| crystal | system | functional | remark | result |
|---|---|---|---|---|
| the aqueous cleavage of the Ti-N bond of TiF3-NHTi(OH)3 (a cluster model of the oxidised surface of a nitride of Ti) by acid hydrolysis with H3O⁺ | 3 further explicit waters, etchant at 1 mol/L, hydrolysis | LC-ωPBE-D3(BJ)/SMD//B3LYP-D4 | this method missed its lab check; the change with temperature is unreliable; the metal has fewer neighbors than in many solids, so may react far more easily than its film; the metal may hold too few waters; ωB97M-V's barriers on metals are below measured ones; forms with a further bridge, which can be much lower, were left out | log10 of the Eyring rate per bond in s⁻¹ (80 °C, 1 mol/L of etchant) 5.9; log10 of the Eyring rate per bond in s⁻¹ (160 °C, 1 mol/L of etchant) 7.2 |
| the aqueous oxidation of the Ge-Si bond of Ge(SiH3)(OH)2-SiH3 (a cluster model of SiGe) by H2O2 | 6 further explicit waters, etchant at 1 mol/L, multistep oxidation | PBE0-D3(BJ)/SMD//B3LYP-D4 | this method missed its lab check; ωB97M-V's barriers for Ge and SiGe are far above those from measured etch rates | log10 of the Eyring rate per bond in s⁻¹ (25 °C, 1 mol/L of etchant) -0.3 |